Computed values

Task: estimate the r²SCAN result for AlLa (#139).
Answer: electronic density of states near the Fermi level (within about 0.2 eV) 0.870 states/eV per atom

Q: What does MS-PBEl give for Sn2Cu2Ni (#187) (under +1.2% shear between [1-100] and [0001])?
A: The electronic density of states near the Fermi level (within about 0.2 eV) is 0.251 states/eV per atom.